DFT results

[harmonic transition-state theory on r²SCAN+rVV10//rev-vdW-DF2] the reaction Mo((CH3)3CN)2(N(CH3)2)2* → Mo((CH3)3CN)2(CH3NCH2)(N(CH3)2)* + H* on Mo(110) precovered with 4.6 CN per nm², 1.75 nm² cell (remark: the same calculation in rev-vdW-DF2 missed its lab check on clean surfaces' barriers; the layer rearranges into a higher form than its reference, and a lower one may exist; the surface itself rearranges): log10 of the backward rate constant in s⁻¹ (300 °C, per site at unit coverages) = 1.5
[r²SCAN+rVV10 on rescaled PBEsol geometries] WSi2, step along [001] on the (110) surface, C11b structure, unreconstructed, one layer high (remark: this method missed its lab check): step formation energy per length (extrapolated to an isolated step from terraces 4.5 to 11.3 Å wide) = 132.4 meV/Å
[RPBE on r²SCAN geometries] Sb on W's site in amorphous Ru46W28N26, mean over sites (remark: not checked against measurements; a learned potential made the glass; some hops end in hardly any well; only 2 sites gave a value; sites were chosen for an easy hop of the host's atom): barrier to hop into a neighbouring W vacancy = 1.32 eV
[HSE06 on r²SCAN geometries] amorphous In-Ga-Zn oxide (In:Ga:Zn = 3:2:1), O atom (bonded to 2 In and 1 Ga; 3.18 Å from the defect) at an O vacancy holding one H (charge +1; as H on metal; the missing O was bonded to 4 In; nearest metals In at 2.0 Å, In at 2.2 Å, In at 2.2 Å, In at 2.3 Å and Ga at 3.3 Å) (remark: such values missed their lab check; a learned potential made the glass): quadrupole coupling C_Q of ¹⁷O = 5.14 MHz
[HSE06 on r²SCAN geometries] amorphous Ga-Zn-O with Ga:Zn = 5:1, Ga atom (bonded to 5 O; to 4 O without the defect; 2.39 Å from the defect) at interstitial H (charge +1; as a hydroxyl; nearest metals Ga at 2.4 Å, Ga at 2.4 Å, Ga at 2.8 Å, Zn at 2.9 Å and Ga at 3.0 Å) (remark: such values missed their lab check; a learned potential made the glass; the sign means little, as η is near 1): quadrupole coupling C_Q of ⁷¹Ga = -11.3 MHz
[HSE06] an O vacancy with added F near the interface of HfO2/SiO2 on Si(001) (model 2), 0.0 Å into the Si from interface 1, the upper (001) face of Si against SiO2 (remark: one site in one model; not checked against measurements): passivation reaction energy (negative if exothermic) exchanging atoms with F2 molecules (Fermi level at mid-gap of Si) = -3.52 eV, passivation reaction energy (negative if exothermic) from HF, releasing 1/2 H2 (Fermi level at mid-gap of Si) = -0.61 eV
[r2SCAN] ZrC (zirconium carbide) in Fm-3m, vacancy-mediated migration of Ge, substituting for C, as a complex with a vacant C site (remark: this method missed its lab check): activation energy of diffusion at a fixed vacancy concentration = 2.92 eV
[HSE06 ΔSCF on r²SCAN+rVV10 geometries] rutile SnO2(110) hydroxylated to 4.7 terminal OH and 4.7 bridging OH per nm², Ga atom (in C2H6Ga; bonded to 2 C, and to 2 O of the surface) of the adsorbed product of the step O-H* + GaMe3 → O-GaMe2* + CH4, adsorbed at a surface density of 0.78 × 10¹⁴ per cm² (remark: not checked against measurements; the product may have lower forms): core-level Ga 2p3/2 binding-energy shift (relative to Ga bonded to 3 C in gaseous GaMe3) = -0.82 eV
[r²SCAN ΔSCF on r²SCAN+rVV10 geometries] La2O3(0001) (hexagonal, hydroxylated, 10.0 OH/nm²), Al atom (in C2H6Al; bonded to 2 C, and to 2 O of the surface) of the adsorbed product of the step O-H* + AlMe3 → O-AlMe2* + CH4, adsorbed at a surface density of 0.83 × 10¹⁴ per cm² (remark: its lab check passed, but had no case like this; one of several forms of this termination; the surface is metastable, as it has a lower form; its calibration, in a metal, may not carry over; the product may have lower forms; a little less sure, as it converged slowly): core-level Al 2p3/2 binding energy (from the vacuum level of the adsorbate-free surface, calibrated to one measured line) = 76.24 eV
[r2SCAN] HfB2 (hafnium boride) in P6/mmm, vacancy-mediated migration of W, substituting for Hf, as a complex with a vacant Hf site: Bader charge of W (in the lowest state) = 0.99 e, magnetic moment of W (in the lowest state) = 0 μB, relaxation volume (in the lowest state) = -8.1 Å³, shortest W-B distance (in the lowest state) = 2.48 Å, shortest W-Hf distance (in the lowest state) = 3.12 Å
[r²SCAN on r²SCAN+rVV10 geometries] amorphous-phase ZrO2, reaction Zr-O + HBr → Zr-Br + H-O of one molecule with one Zr-O bond, for one representative 2.18 Å Zr–O bond, attacked Zr coordinated by 7 O, leaving O by 3 Zr, at 102° and 103° to the breaking bond (remark: the same calculation in r2SCAN+rVV10 missed its lab check on reaction energies; a learned potential made the glass; other bonds change too; the search is unsure in glasses with a metal; the attacked bond doesn't fully break): reaction energy (from the free gas and the empty glass, negative if favourable) = 2.08 eV
[RPBE//rev-vdW-DF2] reaction AlCl3* + NiCl2* → AlCl4* + NiCl* on the Al-terminated Ni2Al3(10-11) surface (remark: this method puts whole depositions too far uphill): reaction energy (each species adsorbed separately) = 0.66 eV
[r2SCAN] GaAs (gallium arsenide), Ga–Te defect pair (Ga_As–Te_As), in the q = -1 charge state (remark: such values missed their lab check, which had only other elements; one k-point can split like atoms by about 0.3 eV): initial-state Ga 2p binding-energy shift from the perfect crystal (one atom 1.5 Å from the defect's centre) = -0.78 eV, initial-state Ga 2p binding-energy shift from the perfect crystal (one atom 2.0 Å from the defect's centre) = -2.33 eV, initial-state Ga 2p binding-energy shift from the perfect crystal (mean over 2 atoms 3.1 Å from the defect's centre) = -0.99 eV, initial-state Ga 2p binding-energy shift from the perfect crystal (mean over 2 atoms 3.3 Å from the defect's centre) = 0.05 eV, initial-state Ga 2p binding-energy shift from the perfect crystal (one atom 4.2 Å from the defect's centre) = -1.02 eV, initial-state Ga 2p binding-energy shift from the perfect crystal (one atom 4.5 Å from the defect's centre) = 0.06 eV
[r²SCAN-D4//ωB97X-D3(BJ)] the reactant complex of the gas-phase protolysis CoCl2 + HN(CH3)2 → Co(N(CH3)2)Cl + HCl, quartet (remark: not checked against measurements): enthalpy at 298 K relative to the separated reactants = -135.5 kJ/mol
[rev-vdW-DF2] substitutional Nb on the Si site 4.6 Å below the Si/Ti-terminated C54-TiSi2(131) surface, lattice parameters a < b < c: height of Nb above the clean surface's top atoms = -4.75 Å, displacement of Nb from the lattice site = 0.18 Å, distance from Nb to the nearest Ti = 2.57 Å, distance from Nb to the nearest Si = 2.65 Å, Bader charge of Nb = 0.32 e, largest displacement of a host atom = 0.11 Å
[r²SCAN on r²SCAN+rVV10 geometries] amorphous GeS2, reaction Ge-S + H2 → Ge-H + H-S of one molecule with one Ge-S bond, lowest found in a search over such bonds (remark: the same calculation in r2SCAN+rVV10 missed its lab check on reaction energies; a learned potential made the glass; the attacked bond doesn't fully break): reaction energy (from the free gas and the empty glass, negative if favourable) = -0.55 eV